- tetragonal bismuth ferrite [P4mm]: MN15-L maximum atom-resolved spin moment 4.129 μ_B; vs observed: BiFeO3 (perovskite, R3c): ordered moment 3.7 μB (for Fe, neutron diffraction)